substitutional Co on the Al site at the Σ5(210)[001] symmetric tilt grain boundary of CsCl-type RuAl (segregant areal density 0.84 nm^-2) was studied in DFT-LDA (remark: the functionals differ on the solute's moment), where its μ(Co solute) equals 0.99 μ_B. Within DFT-LDA, Co at the Σ19 (331)[1-10] symmetric tilt grain boundary in fcc Cu (substituting for Cu, 3.59 solute atoms per nm²) (remark: the solute's site lies off the boundary plane) is found to have a μ(Co solute) of 1.33 μ_B.